bare Ti(0001)
functional: r2SCAN+rVV10
remark: the slab's magnetism is unchecked; the slab's magnetism is probably much exaggerated
work function: 4.06 eV

gaseous ZnF(NH2), name: amidofluorozinc
functional: r2SCAN-D4//ωB97X-D3(BJ)
remark: not checked against measurements
vertical ionization energy: 9.84 eV
adiabatic ionization energy: 9.46 eV
adiabatic electron affinity: 0.34 eV
anion vertical detachment energy: 1.45 eV

Ir (Fm-3m), under a constant hydrostatic tension of 2 GPa, in tension along [111], other stresses relaxed, stress and strain counted from the hydrostatic state
functional: r2SCAN
volume change (at 1% tensile strain): 0.6 %
volume change (at 2.5% tensile strain): 1.5 %
volume change (at 5% tensile strain): 3.2 %

CO$_{2}$ adsorbate on a fluorinated α-Al$_{2}$O$_{3}$(0001) slab, 15.3 bridging F atoms/nm², coverage 0.73 per nm², intact
functional: r2SCAN+rVV10
deformation energy of the surface: 0.00 eV
deformation energy of the adsorbate: 0.00 eV
interaction energy of the deformed adsorbate and surface: -0.18 eV
nonlocal dispersion term of the adsorption energy: -0.11 eV
zero-point energy change on adsorption: 0.01 eV
highest harmonic wavenumber of the adsorbate: 2411 cm-1

an isolated pair of neutral Ne and Mn atoms, lowest electronic state found, classical scattering by the repulsive part of the potential, by centre-of-mass energy
functional: scalar-relativistic PBE0
remark: not checked against measurements
momentum-transfer cross section (at 100 eV): 2.58 Å²
momentum-transfer cross section (at 300 eV): 1.37 Å²
momentum-transfer cross section (at 1000 eV): 0.656 Å²
momentum-transfer cross section (at 3000 eV): 0.296 Å²

surface reaction CH$_{3}$CH$_{2}$OH(ads) → CH$_{3}$CH$_{2}$O(ads) + H(ads) on Ru(0001) precovered with 1.9 ethylcyclopentadienyl groups per nm², 1.59 nm² cell
functional: optB88-vdW//rev-vdW-DF2
remark: not checked against measurements
reaction energy (each species adsorbed separately): -0.74 eV

CO adsorption complex on OH-covered amorphous HfO$_{2}$, with 6.7 OH groups/nm², coverage 0.84 per nm², intact
functional: r2SCAN+rVV10
remark: one small patch, and a learned potential made the glass
shortest bond from adsorbate C to surface Hf: 2.58 Å
largest change in C-O bond length on adsorption: -0.001 Å

TS1 for Ge-O cleavage of Ge(OH)$_{2}$F-OGe(OH)$_{3}$ (GeO$_{2}$ cluster model) by HF + H$_{3}$O⁺ in aqueous solution, 3 further explicit waters, etchant at 1 mol/L, its parts already together, associative path; at this point: Ge-F forms
functional: ωB97M-V/SMD//B3LYP-D4
Ge-O Wiberg bond order (bond to the leaving group): 0.78
intrinsic atomic orbital charge on the central Ge: 1.85 e
intrinsic atomic orbital charge on the leaving O: -0.92 e
Ge-F Wiberg bond order (forming bond): 0.09